Calculated properties

At the DFT (LDA) level, a nanosheet of beta-gallium selenide (P63/mmc, No. 194) (number of layers: 3) shows an electron affinity (EA) of 4.16 eV. When GaSe (phase not stated) is measured, the electron affinity is 3.35 eV.
At the RPBE level, a (010) slab of GeSi3 (P21/m, No. 11) (hydrogen-terminated film, 5.8 Å thick) (remark: doubtful: it includes the strain energy of another functional's geometry) shows a surface formation energy with respect to the bulk and H2 molecules of 0.179 J m-2.
According to DFT-r2SCAN, Th2Zn (I4/mcm, No. 140) has a density of states within about 0.4 eV of the Fermi energy of 1.031 states/eV per atom.
At the DFT-PBEsol level, a (11-20) slab of GaAl2As3 (P3m1, No. 156) (6.0 Å thin film) shows a theoretical electronic band gap of 0.20 eV.
At the RPBE level, a (010) slab of SnSiO4 (Cmmm, No. 65) (13.0 Å thin film) shows an electron affinity (EA) of 5.67 eV.
At the DFT-PBE level, GaAl2N3 (Cm, No. 8) shows an average distance from Ga to its 4 nearest neighbors of 1.966 angstrom.
At the MACE-MPA-0+D3(BJ) (machine-learned potential) level, hafnium titanate (Pc, No. 7) shows an atomic volume of 10.9 Å^3/atom.
According to rev-vdW-DF2, a neutral Mo-on-Se antisite defect (site 1 of 4) in W3MoSe8 (Pmm2, No. 25) (24-site supercell) has a M_tot per cell of 2.001 Bohr magnetons and a largest local magnetic moment (spin contribution) of 1.447 Bohr magnetons.